DFT results

| formula | symmetry | theory | result |
|---|---|---|---|
| Ca4AgAu3 | Pmm2 | r2SCAN | imaginary part of the dielectric constant due to interband transitions at 0.5 eV 34; imaginary part of the dielectric constant due to interband transitions at 0.75 eV 38; imaginary part of the dielectric constant due to interband transitions at 1 eV 27; imaginary part of the dielectric constant due to interband transitions at 1.25 eV 18; imaginary part of the dielectric constant due to interband transitions at 1.5 eV 12; imaginary part of the dielectric constant due to interband transitions at 2 eV 8.3 |
| Mg2Pt3Cu | Cmmm | r2SCAN | real part of the dielectric function at 633 nm -5.3; imaginary dielectric function ε2(633 nm) 16 |
| C16H24O6 | P-1, #2 | r²SCAN+rVV10 | electron density-of-states effective mass 4.4 mₑ; effective DOS Nc (T = 300 K) 2.3e+20 cm⁻³; spacing of the two lowest CBs 0.65 eV; mh* 4.6 mₑ; effective hole mass for density of states calculations 4.8 mₑ; effective density of states in the valence band at room temperature 2.7e+20 cm⁻³ |
| ordered Hf0.5Ti0.5Ir | Cmcm, #63 | r2SCAN | small-sphere absorption in water over the 400–700 nm range 12 μm²/μm³; small-sphere absorption in water over the 700–1350 nm range 4.5 μm²/μm³ |